crystal  symmetry  theory  calculated energy band gap [eV]
B$_3$Al$_2$P$_5$  R3m  r²SCAN+rVV10  0.6